When B20 RhGe is calculated with DFT-r2SCAN, the K_0 is 97 GPa.

We ran DFT-r2SCAN on RbDySe4 (P4/nbm) and found that its density is 5.53 g/cm3 and its signed distance to the hull of all other phases (positive above) is 1 meV per atom.

We ran r2SCAN+rVV10 on HoScO2Br2 (P2/c) (remark: 4f levels left out) and found that its computed bandgap energy is 3.4 eV.

We ran DFT-r2SCAN on K9Rh2O9 (P1, no. 1) and found that its density is 3.09 g/cm3, its signed distance to the hull of all other phases (positive above) is 45 meV per atom and its cohesive energy of the solid is 3.48 eV/atom.